According to r2SCAN ΔSCF on HSE06 geometries, an added Se atom (bonded to 1 N at 1.93 Å and 2 Si at 2.34 to 2.72 Å; 5.3 Å into the amorphous Si3N4 from the interface) at an N dangling bond (backed by two Si) with Se in place of the N (charge +2; 5.3 Å into the amorphous Si3N4 from the interface) in a stack of SiO2 on Si3N4 (remark: atoms' shifts narrowly missed their lab check; one small model of the interface; a final state kept from drawing electrons into an empty level) has a difference of the Se 3d binding energy from that of gaseous H2Se (the solid's counted from the valence band maximum of amorphous Si3N4, and the gas's from the vacuum level) of -6.32 eV.